Simulation summary

Formula, Symmetry, Theory, Remark, Bulk modulus B [GPa]
SrCaY2Au4Zn4, C2/m, r2SCAN, -, 67
Ca3AuAl3Si2, P-62m, MACE-MPA-0 (machine-learned potential), -, 74
RbTlO, R3m, PBEsol, -, 28
ZnIn4P4Se, R3m, MACE-MPA-0 (machine-learned potential), -, 64
SnGe4SiN8, R3m, PBEsol, -, 231
Al5P2AsSb2, I-4m2, GAM, -, 61
Li2BaTiO4, I-42m, SevenNet-l3i5 (machine-learned potential), -, 68
Pd4Pt4Ag, I4/mmm, SevenNet-l3i5 (machine-learned potential), -, 197
Gd2MnFe2, Immm, MACE-MPA-0 (machine-learned potential), doubtful: it relaxed to a cell whose proportions differ from the given one's by over 8%, 66
Mg3La3Zn2Al, P-62m, HSEsol, -, 48
CsAuZnTe2, Cmme, PET-MAD-S 1.6 (machine-learned potential), -, 19
K2Pd2PtTe4, C2/m, PET-OMAD-S (machine-learned potential), -, 19